Calculated properties

compound & space group & case & theory & remark & result \\
\hline
SiO₂ (amorphous, OH surface density 4.1/nm²) & - & etch step (*O)3SiF + PF5(g) → (*O)2SiF2 + *OPF4 (PF5 breaking the Si-O back bond), Si site with initial bond lengths Si-F 1.58 Å and Si-O 1.60, 1.61, 1.63 Å, breaking the 1.60 Å bond, 1.45 nm² cell & rev-vdW-DF2//r²SCAN+rVV10 & r2SCAN+rVV10 missed its lab check on barriers; one patch of a glass that a learned potential made; one site of one small amorphous model; the reference surface relaxed to a lower form; the surface is metastable, as it has a lower form & activation barrier (from the adsorbed state) 1.22 eV; transition-state energy (relative to the separated reactants) 0.85 eV; reverse barrier 0.69 eV; overall barrier (largest rise from any state to a later one) 1.22 eV \\
Zn4SeS3 & P-43m & As on S's site, an ordered alloy & DFT-HSE06 & the host's gap may be too narrow; not checked against measurements & transition level above valence band (+1/0) 0.45 eV; transition level below conduction band (+1/0) 2.58 eV; transition level above valence band (0/-1) 1.03 eV; transition level below conduction band (0/-1) 2.01 eV \\
reaction 1/2 Co2(CO)8(g) + 2 O2(g) → Co(s) + 4 CO2(g) & - & - & ωB97M(2) with measured sublimation enthalpies & the same calculation in ωB97M-V missed its lab check & reaction enthalpy at 298 K -7.41 eV \\
luzonite Ga₀.₇₅Al₀.₂₅As & - & point defect Coᵢ, atomically ordered alloy, each species in equilibrium with its pure elemental phase & rev-vdW-DF2 with HSE06 band edges & a lower state may be missing; not checked against measurements & formation energy with Fermi level in mid gap 2.23 eV; most stable charge with Fermi level in mid gap 1 e \\
rhombohedral LaAlO₃ & - & Ca(La)–Ca(La), global-minimum configuration found for each charge state & DD-r²SCAN & rough, as the host's stress is far from linear; the supercell may bias an open shell's anisotropy; not checked against measurements & slope of the formation energy with tensile biaxial strain in the (001) plane (charge -1, Fermi level at the valence band top) 93 meV/%; slope of the formation energy with tensile strain under uniaxial stress along [100] (charge -1, Fermi level at the valence band top, minimum over orientations) -27 meV/%; slope of the formation energy with tensile strain under uniaxial stress along [100] (charge -1, Fermi level at the valence band top, maximum over orientations) 65 meV/% \\
reaction of the H₂PO₄⁻ anion with Al(OH)₂(H₂O)–OAl(OH)₂(H₂O) (model compound for Al₂O₃) that cleaves the Al–O linkage in water & - & 3 extra explicit H2O, [etchant] = 1 M, incoming ligand coordinates to the metal first & PBE0-D3(BJ)/SMD//B3LYP-D4 & this method missed its lab check; the metal has fewer neighbors than in many solids, so may react far more easily than its film; the metal may hold too few waters; ωB97M-V's barriers on metals are below measured ones; forms with a further bridge, which can be much lower, were left out & Gibbs energy barrier at 25 °C (largest rise from the reactants or any minimum reached first) 22.5 kJ/mol; log10 of the Eyring rate per bond in s⁻¹ (25 °C, 1 mol/L of etchant) 8.9 \\
OH-terminated m-ZrO₂(1̄11) (4.5 bridging OH nm⁻²) & - & B atom (bonded to 3 F, and to O of the surface) of intact adsorbed BF3, θ = 0.75 nm⁻² & r²SCAN+rVV10 & a bond of the surface opens & shortest bond length B-F 1.37 Å; longest bond length B-F 1.45 Å; bond length B-O (to the surface) 1.43 Å; height above the adsorbate-free surface's top heavy atom 0.5 Å \\
adsorbate-free Ge(001)-(2×1) & - & reaction Si2H6(g) → Si2H5* + H* (dissociative adsorption; Si2H5 goes to the Ge atom and H to the B atom) at the two atoms of one dimer (bare Ge and bare B), 2.56 nm² slab cell & transition-state theory on r²SCAN+rVV10 & this method missed its lab check on barriers; a barrierless path may exist; one fragment hasn't reached its own site & log10 of the rate of crossing the barrier in s⁻¹ (from the gas at 1 Torr, per free site, 300 °C) 4.4; log10 of the rate of crossing the barrier in s⁻¹ (from the gas at 1 Torr, per free site, 400 °C) 4.0; log10 of the rate of crossing the barrier in s⁻¹ (from the gas at 1 Torr, per free site, 500 °C) 3.8; log10 of the rate constant of crossing the barrier in s⁻¹ (from the adsorbed state, 300 °C) 10.9; log10 of the rate constant of crossing the barrier in s⁻¹ (from the adsorbed state, 400 °C) 11.2; log10 of the rate constant of crossing the barrier in s⁻¹ (from the adsorbed state, 500 °C) 11.4 \\
amorphous In-Ga oxide (In:Ga = 1:2) & - & O atom (bonded to 1 In and 2 Ga; 3.94 Å from the defect) at an O vacancy holding one H (charge +1; as H on metal; the missing O was bonded to 3 Ga; nearest metals Ga at 1.9 Å, Ga at 1.9 Å, Ga at 2.6 Å, In at 3.2 Å and Ga at 3.3 Å) & DFT-r2SCAN & not checked against measurements; a learned potential made the glass; without the cell's charged background, about 0.2 eV higher per unit of positive charge; with the core hole its sign may differ & initial-state O 1s binding-energy shift (relative to its element's mean in the defect-free film) -0.24 eV; initial-state O 1s binding-energy shift (relative to the same atom without the defect) -0.02 eV \\
atomic N adsorbed on Al/Ni-terminated NiAl(110) precovered with 7.5 Al(CH3) per nm² & - & 0.94 nm² cell & RPBE//rev-vdW-DF2 & the same calculation in rev-vdW-DF2 missed its lab check on clean surfaces & formation energy (against NH3(g) and H2(g)) 1.70 eV; change in adsorption energy from the clean surface (positive if weaker) 0.76 eV \\
interstitial oxygen near the interfaces of SiO₂ with the two polar faces of Al₀.₂₅Ga₀.₇₅N & - & 0.3 Å into the amorphous SiO2 from interface 2, the N face, (000-1), of Al0.25Ga0.75N against SiO2, bonded to 1 Ga + 1 O + 1 Si at charge +2, bonded to 1 Ga + 1 Si at charge -2, Fermi level at the VBM of Al0.25Ga0.75N, against O2 molecules & DFT-HSE06 & one site in one model; the defect moves or rebonds away from this site; not checked against measurements & formation energy (charge +2) 0.73 eV; formation energy (charge +1) 0.39 eV; formation energy (charge 0) 0.49 eV \\
GaN & - & Zn(Ga)–B(Ga), global-minimum configuration found for each charge state & DFT-r2SCAN & not checked against measurements & transition level above valence band (0/-1) 0.13 eV; pressure coefficient of the transition level's height above the valence band (0/-1) -39 meV/GPa; pressure coefficient of the transition level's depth below the conduction band (0/-1) 75 meV/GPa \\
ZrSi₂ & Cmcm, No. 63 & free-standing [100] nanowire (d = 0.93 nm), periodic Zr₅Si₁₀ cell of 15 atoms, current parallel to the wire, at 300 K & RPBE on rescaled r²SCAN geometries & not checked against measurements; partly reconstructed from the ideal cut; its moments gain little, and may vanish with more k-points; very sensitive to the Fermi level & ballistic conductance (Fermi level shifted by -0.2 eV) 3.43 G₀; ballistic conductance (Fermi level shifted by -0.1 eV) 1.97 G₀; ballistic conductance (Fermi level shifted by +0.1 eV) 3.30 G₀; ballistic conductance (Fermi level shifted by +0.2 eV) 3.77 G₀ \\
baddeleyite-type HfO₂ & - & Sc(Hf)–Nb(Hf), charge +1, spin 1/2, about C1 symmetry, nucleus: O with 3 Hf at 2.05 to 2.20 Å, 2.61 Å from the atom with the most spin & DFT-HSE06 & - & principal ¹⁷O hyperfine value (smallest in size) -2.25 MHz; principal ¹⁷O hyperfine value (middle in size) -2.79 MHz; principal ¹⁷O hyperfine value (largest in size) -44.3 MHz; core-polarization part of the isotropic ¹⁷O hyperfine coupling 11.7 MHz \\
gas-phase ligand exchange CrO₂Cl₂ + CH₃CH(CH₃)OH → CrO₂(CH₃CH(CH₃)O)Cl + HCl & - & - & PBE0-D3(BJ)//ωB97X-D3(BJ) & the same calculation in ωB97M-V missed its lab check on transition metals' reaction enthalpies & reaction enthalpy at 298 K -11.6 kJ/mol \\
initially bare tetragonal SrTiO3(001), TiO2-ended, after replacing 2.5 O per nm² by S & - & reaction O(surface) + 1/2 S2(g) → S(surface) + 1/2 O2(g), lateral cell area of 1.21 nm² & r²SCAN+rVV10 & not checked against measurements; a rebuilt layer, which a real surface needn't reach & mean reaction energy (from zero up to this coverage) 1.48 eV \\
reaction AlH3(N(CH3)3)* → AlH3* + N(CH3)3* on Al-terminated Al3Ta(110) precovered with 7.2 Br per nm² & - & simulation cell of 1.4 nm² in the surface plane & RPBE//rev-vdW-DF2 & the layer has a lower arrangement that the search missed; the surface itself rearranges; may include a further rebuilding of the surface; the saddle is mainly another motion than the bond's breaking & energy of the transition state relative to the gas-phase reactant 0.75 eV \\
β-Si3N4(0001) with 6.0 NH2 and 6.0 NH per nm² & - & reaction N-SiI3* + NH3 → N-SiI2(NH2)* + HI (co-reactant's ligand exchange; following N-H* + SiI4 → N-SiI3* + HI; the grafted Si is bonded to one NH of the surface), 1.50 nm² cell & rev-vdW-DF2//r²SCAN+rVV10 & r2SCAN+rVV10 missed its lab check on barriers & activation barrier (from the adsorbed state) 0.55 eV; transition-state energy (relative to the separated reactants) 0.11 eV; reverse barrier (from an intermediate) 0.77 eV; overall barrier (largest rise from any state to a later one, desorption included) 0.85 eV \\
the intermediate in the aqueous oxidation of the Si-Si bond of SiH(OH)-Si on an edge of a ten-atom cage cut from silicon and capped with H, as on a (100) face (a cluster model of silicon) by peracetic acid with HF & - & 3 further explicit waters, etchant at 1 mol/L, its parts already together, multistep oxidation; at this point: adduct & B3LYP-D4/C-PCM & - & Si-Si distance (bond to the leaving group) 2.381 Å \\
aqueous cleavage of the Si-N bond of Si(OPO(OH)2)(OH)2-NHSiH3 (a cluster model of nitride in phosphoric acid) by HF with HCl & - & associative route in 1 M pre-associated etchant with 3 extra explicit solvent waters & B3LYP-D4/C-PCM & this method missed its lab check; ωB97M-V's Si-N barriers are far below those from measured etch rates & Gibbs energy rise at 25 °C (between the two points that set ωB97M-V's barrier) 20.2 kJ/mol \\
amorphous gallium zinc oxide with an atomic Ga:Zn ratio of 2:1 & - & Ga atom (bonded to 4 O; 3.73 Å from the defect) at an O vacancy (charge 0; the missing O was bonded to 2 Ga and 1 Zn; nearest metals Ga at 1.4 Å, Ga at 1.6 Å, Zn at 2.4 Å, Ga at 3.1 Å and Ga at 3.3 Å) & HSE06 on r²SCAN geometries & such values missed their lab check; a learned potential made the glass & quadrupole coupling C_Q of ⁷¹Ga 22.9 MHz \\
hydrogen interstitial near the interface between orthorhombic HfO₂(100) and amorphous SiO₂ & - & within amorphous SiO₂, 6.4 Å off interface 1, attached to 1 O in charge state q = +1, to 1 Si in charge state q = -1 & TASK & one site in one model; the H stays a proton, with its electrons on the stack's own atoms; its depth differs with its charge; the same calculation in HSE06 missed its lab check & effective correlation energy U (charge 0) -0.39 eV \\
substitutional Nb on the W site in amorphous W₃₆Si₁₄N₅₀ & - & avg. over sites & DFT-r2SCAN & a learned potential made the glass & Bader charge of Nb 1.62 e; Bader volume of Nb 12.8 Å³; magnetic moment of Nb 0 μB; distance from Nb to its nearest atom 2.07 Å \\
Rh & Fm3̄m, No. 225 & point defect Ca(Rh) & DFT-r2SCAN & - & Bader charge of Ca 1.20 e; magnetic moment of Ca 0 μB; relaxation volume 7.6 Å³; shortest Ca-Rh distance 2.75 Å \\